First-principles data

When Si-Br bond cleavage in Si(SiH$_{3}$)$_{3}$-Br (cluster model of halogen-etched Si) by aqueous HF$_{2}$⁻ (3 further explicit waters, etchant at 1 mol/L, associative path) is calculated with ωB97M-V/SMD//B3LYP-D4 (remark: this method missed its lab check; the change with temperature is unreliable; rough, as its top isn't a saddle), the ΔG‡(80 °C, largest rise from reactants or any earlier minimum) is 48.0 kJ/mol and the log10 of the pseudo-first-order Eyring rate constant per bond in s⁻¹ at 80 °C and 1 mol/L etchant is 5.8.